DFT results

KCuNb2O6 (space group R32) / PBE (remark: doubtful: the cell and its end members may not have kept one structure) / energy of mixing from CuNbO3 and KNbO3 in the R-3c structure 68.55 meV/atom